First-principles data

We ran r2SCAN meta-GGA on a (012)-oriented surface of barium oxalate (BaC2O4) (space group #2) (terminated by 2 O over O, from the bulk band edges) and found that its ionization energy is 6.53 eV.
When Y4N2Te3(001) (space group #14) (terminated by Te over 2 Te, from the bulk band edges) is calculated with HSE06 hybrid DFT, the ionization energy is 5.58 eV.
When Mg3Nb6O11(01-11) (space group #164) (terminated by half a plane of Mg over Nb, from the bulk band edges) is calculated with HSE06 hybrid DFT, the ionization energy is 3.21 eV.
We ran r2SCAN+rVV10 on Er(OH)2Cl(001) (space group #11) (terminated by Cl over H, from the bulk band edges) (remark: 4f levels left out) and found that its ionization energy is 7.70 eV.
When Hg2CdSeS2(110) (space group #36) (terminated by HgCdSeS over Hg2S2, from the bulk band edges) is calculated with HSE06 hybrid DFT, the ionization energy is 6.08 eV.
When a (110)-oriented surface of indium monosulfide (InS) (space group #58) (terminated by S over S and In, from the bulk band edges) is calculated with HSE06 hybrid DFT, the ionization energy is 6.24 eV.
We ran HSE06 hybrid DFT on Zn2Si2As3P(100) (space group #5) (terminated by half a plane of As over ZnSi, from the bulk band edges) and found that its ionization energy is 5.72 eV.
When the (010) surface of BiTaO4 (space group Pnna) (ending in half a plane of Bi over O, from the bulk band edges) is calculated with HSE06 hybrid DFT, the ionization energy is 5.88 eV.
When AgZn2InTe4(001) (space group #121) (terminated by half a plane of Zn over 2 Te, from the bulk band edges) is calculated with r2SCAN+rVV10, the ionization energy is 5.07 eV.
When Cu2InAlTe4(101) (space group #82) (terminated by Cu over Te and Cu, from the bulk band edges) is calculated with HSE06 hybrid DFT, the ionization energy is 5.26 eV.
When the (100) surface of BaLaCuS3 (space group Pnma) (ending in S over S (out of LaS), La (out of LaS) and Cu, from the bulk band edges) is calculated with HSE06 hybrid DFT, the ionization energy is 7.16 eV.
When MgZnSeS(10-14) (space group #160) (terminated by Mg over SeS, from the bulk band edges) is calculated with r2SCAN meta-GGA, the ionization energy is 5.65 eV.
We ran r2SCAN meta-GGA on half-Heusler titanium nickel tin(100) (space group #216) (terminated by half a plane of Ni over TiSn, from the bulk band edges) and found that its ionization energy is 4.42 eV.
When the (010) surface of M'-YTaO4 (space group P2/c) (ending in 2 O over Y, from the bulk band edges) is calculated with HSE06 hybrid DFT, the ionization energy is 8.67 eV.
We ran r2SCAN meta-GGA on the (001) surface of BaRh2(P2O7)2 (space group P-1) (ending in O over O, from the bulk band edges) and found that its ionization energy is 8.16 eV.
When the (100) surface of AlTiW2O8 (space group P-1) (ending in 4 O over AlTiW2, from the bulk band edges) is calculated with r2SCAN+U, the ionization energy is 5.53 eV.
When CoGa2F9(110) (space group #12) (terminated by half a plane of F over CoF, from the bulk band edges) is calculated with HSE06 hybrid DFT, the ionization energy is 11.28 eV.
We ran r2SCAN+rVV10 on the (001) surface of Mg5TeSe4 (space group I-4m2) (ending in half a plane of Mg over Te, from the bulk band edges) and found that its ionization energy is 5.17 eV.
When GaRhO3(10-14) (space group #148) (terminated by O over 2 O, from the bulk band edges) is calculated with r2SCAN meta-GGA, the ionization energy is 6.43 eV.
When antifluorite lithium oxide(111) (terminated by Li over O, from the bulk band edges) is calculated with HSE06 hybrid DFT, the ionization energy is 4.78 eV.
When a (201)-oriented surface of potassium hexabromostannate (K2SnBr6) (space group #128) (terminated by half a plane of Br over half a plane of Br, half a plane of K2Br2, half a plane of Br, Sn, half a plane of Br and K2Br2, from the bulk band edges) is calculated with HSE06 hybrid DFT, the ionization energy is 7.52 eV.
When the (110) surface of InAl3Sb4 (space group P-43m) (ending in InAlSb2 over Al2Sb2, from the bulk band edges) is calculated with r2SCAN+rVV10, the ionization energy is 4.98 eV.
When Nb2O2F3(110) (space group #15) (terminated by F over F, Nb and O, from the bulk band edges) is calculated with r2SCAN meta-GGA, the ionization energy is 4.73 eV.
We ran HSE06 hybrid DFT on palmierite-type strontium orthovanadate(01-15) (terminated by O over 2 O, from the bulk band edges) and found that its ionization energy is 7.51 eV.